Computed values

When interstitial C at the asymmetric 52.2° grain boundary (3 -4 0)/(2 -11 10) (Σ75) in fcc Rh (site ranked 73 of 141 from the most stable by a learned potential, 0.92 solute atoms per nm²) is calculated with r2SCAN (remark: not checked against measurements), the segregation energy E_seg, referenced to the lowest-energy site in bulk Rh (negative means segregation is favorable) is 0.02 eV.